First-principles data

Compound; Space group; System; Functional; Remark; Result
orthorhombic NbSiCSn; Pmm2, no. 25; -; PET-OMat-S (machine-learned potential); -; lowest zone-centre optic mode frequency (negative when imaginary) 69.78 1/cm
trigonal ordered Cd₀.₂₅Hg₀.₂₅Zn₀.₅S; P3m1, no. 156; 40% unlike-species pairs, P3m1 ordering; r2SCAN; -; relative energy taking the P3m1 atomic ordering with 20% unlike-species pairs as zero 0.267 meV/atom
tetragonal Se₃MoO₁₂; P4, no. 75; -; r2SCAN; doubtful: the gap is so narrow that the bands may be inverted; mh* (harmonic average over directions) 1.197 m_e
tetragonal YbTiWO₆; P4mm, no. 99; in the YbSnWO₆ lattice; PBEsol; -; "average nearest-neighbor distance 1.944 Å; average distance from the Ti site to its 5 nearest neighbors 1.950 Å"